Computed values

Compound, System, Functional, Remark, "ΔΦBn (mean of top and bottom interfaces, up minus down polarization) [eV]", Energy per unit area for upward polarization relative to downward [J m⁻²]
"wurtzite Al0.67Sc0.33N(0001) grown on Pt(111) and capped with Pd(111), under short-circuit conditions", "8 cation planes thick, ordered alloy with zigzag chains of the rarer cation, fcc Pt and fcc Pd strained to fit the film, abrupt single-domain model", RPBE on r2SCAN+rVV10 geometries, not checked against measurements, -0.27, 0.19